LAK on r²SCAN geometries run on a-InGaZnO (In:Ga:Zn = 2:1:1), In atom (bonded to 6 O; 2.69 Å from the defect) at interstitial H (charge -1; as a hydroxyl; nearest metals In at 2.5 Å, In at 2.7 Å, Zn at 2.8 Å, Zn at 2.8 Å and In at 2.9 Å) (remark: such values missed their lab check, which had only other elements; a learned potential made the glass; the structure isn't a minimum in HSE06; metals trap two of the electrons, and in HSE06 such forms are almost never as stable as charge +1; includes a lasting rearrangement of the glass) finished: ¹¹⁵In quadrupolar coupling constant C_Q = 153 MHz
r2SCAN meta-GGA run on polar orthorhombic ZrO2 (space group 29) with cation-site Lu at 6.25% and compensating O vacancies on 1.56% of the O sublattice, film orientation (111), biaxial strain 0%, alloy model: one Zr30Lu2O63 SQS, domain state: single, tensor axes: 1 = long axis, 3 = P direction from the fluorite reference (remark: not checked against measurements) finished: second-order elastic constant C11 = 343 GPa, second-order elastic constant C22 = 377 GPa, second-order elastic constant C33 = 378 GPa, second-order elastic constant C23 = 127 GPa, second-order elastic constant C13 = 105 GPa, second-order elastic constant C12 = 137 GPa
HSE06 on r²SCAN+rVV10 geometries run on zinc blende Ga0.75Sc0.25N with B on 16.7% of the cation sites, stress-free, one quasi-random Ga28Sc12B8N48 cell (remark: not checked against measurements) finished: total energy difference with respect to the wurtzite phase = 31.2 meV per formula unit
DD-RSH-CAM run on α-quartz O2Si, Ga_{Si} center (remark: this charge state isn't settled) finished: closest gallium–oxygen distance, charge state +3 = 1.72 Å, off-centre displacement of the Ga atom at charge +3 = 1.48 Å, closest gallium–oxygen distance, charge state +2 = 1.70 Å, off-centre displacement of the Ga atom at charge +2 = 0.13 Å, closest gallium–oxygen distance, charge state +1 = 1.71 Å, off-centre displacement of the Ga atom at charge +1 = 0.24 Å
r2SCAN meta-GGA run on ZrO2 in the tetragonal P42/nmc phase with 18.8% cerium substitution on the cation sublattice, σ = 0, single SQS configuration, Zr26Ce6O64 finished: shortest cell edge in the pseudocubic setting = 5.161 Å, intermediate-length cell edge in the pseudocubic setting = 5.163 Å, longest pseudocubic lattice constant = 5.274 Å
DD-PBE0 on HSE06 geometries run on wurtzite ZnO in P63mc, N on O's site next to a vacancy of Zn, charge -2, spin 1/2, about Cs symmetry, nucleus: O with 4 Zn at 1.95 to 1.99 Å, 3.26 Å from the atom with the most spin, mean of 2 alike finished: ¹⁷O isotropic hyperfine coupling constant = 2.40 MHz, anisotropic ¹⁷O hyperfine coupling constant b (A∥ = a + 2b) = -0.16 MHz, quadrupolar coupling constant χ of oxygen-17 = 0.51 MHz, local spin population from Voronoi analysis = -0.002 electrons
PBEsol (partly with r²SCAN force constants) + T-matrix and Boltzmann transport run on cubic GaP, C_{Ga} center, +1 charge state, 1 × 10²⁰ defects per cm³, excluding phonon scattering by free carriers (remark: the same calculation in r2SCAN missed its lab check on dopants that give free carriers; the defect's scattering is probably a little low) finished: κ_lat(200 K) = 75.8 W m⁻¹ K⁻¹, κ_lat(400 K) = 40.4 W m⁻¹ K⁻¹, κ_lat(600 K) = 27.3 W m⁻¹ K⁻¹
one-shot HSE06 on r²SCAN+rVV10 orbitals and geometries run on a free-standing (011) film of 8 cation layers cut from polar orthorhombic (Pca21) ZrO2, polar axis c, with 1 × (F⁻ added on the positive face and O replaced by F on the negative face) per 38 Å² cell (remark: not checked against measurements) finished: surface energy (mean of both faces, relative to the crystal and free HF and H2O at 0 K) = 0.82 J m⁻², energy with respect to the bulk monoclinic (P21/c) phase and isolated HF and H2O molecules at 0 K = 303.8 meV per cation, parent-crystal ΔE vs. bulk monoclinic (P21/c) = 62.4 meV per cation
ωB97M-V//ωB97X-D3(BJ) run on reaction PH2(NH2)⁺(g) → PH2⁺(g) + NH2(g) (remark: not checked against measurements) finished: 0 K dissociation energy = 4.42 eV
rev-vdW-DF2//r²SCAN+rVV10 run on otherwise adsorbate-free Si(001)-(2×1), reaction AlCl2* → AlCl* + Cl* (decomposition of an adsorbed fragment; the group's Cl moves to a surface Si atom that is two bonds from its site, and its Al atom bonds to a surface Si atom that is three or more bonds from its site) at the two atoms of one dimer (Si-AlCl2 and Si-Cl), cell cross-section 2.36 nm² parallel to the surface (remark: r2SCAN+rVV10 missed its lab check on barriers; the saddle may be that of another motion; the surface rearranged as it relaxed) finished: barrier height with respect to an intermediate = 0.33 eV, reverse activation energy from an intermediate = 0.34 eV, overall reaction barrier, maximum energy rise from any state to a subsequent state = 0.33 eV
r²SCAN-D4//ωB97X-D3(BJ) run on gas-phase dissociative electron attachment e⁻ + RhMeF2 → RhF2⁻ + CH3 (remark: not checked against measurements) finished: thermochemical threshold Eth(0 K) = -0.47 eV
PBEsol + dilute-defect thermodynamics run on Ni3Si in Pm-3m, no. 221, Ni_{Si} center (remark: not checked against measurements; uses lower magnetic states in which it wasn't relaxed) finished: effective defect formation energy E_f,eff from the local Arrhenius slope of concentration at 300 °C, stoichiometric compound = 1.18 eV, effective formation energy at 300 °C with 0.2 at.% excess Ni = 0.00 eV, effective formation energy at 300 °C with 0.2 at.% excess Si = 2.37 eV